Calculated properties

Fe2PdS4 (P21/c)
functional: HSE06+D3
theoretical E_gap: 1.96 eV

Ba2AsI (R-3m, No. 166)
functional: HSE
theoretical E_gap: 1.91 eV

GaCoGe2 (Cmcm, No. 63)
functional: r²SCAN
theoretical E_gap: 0.00 eV

ordered BeTe0.6Se0.4 (I-4m2, No. 119)
functional: HSE
theoretical E_gap: 2.66 eV

PtPdMn (Pmm2, No. 25)
functional: r²SCAN
theoretical E_gap: 0.00 eV

CPN3 (P2_1, No. 4)
functional: r2SCAN+rVV10
theoretical E_gap: 4.43 eV

SrLuMgZr2N5 (R3m)
functional: HSE
theoretical E_gap: 1.46 eV

HgCd3Te4 (I-42m)
functional: G0W0 with spin-orbit coupling
theoretical E_gap: 1.01 eV
measured: Cd0.75Hg0.25Te (alloy, F-43m): optical gap 1.15 eV (film, electrodeposited as x = 0.72, annealed at 300 C with Hg loss, optical absorption)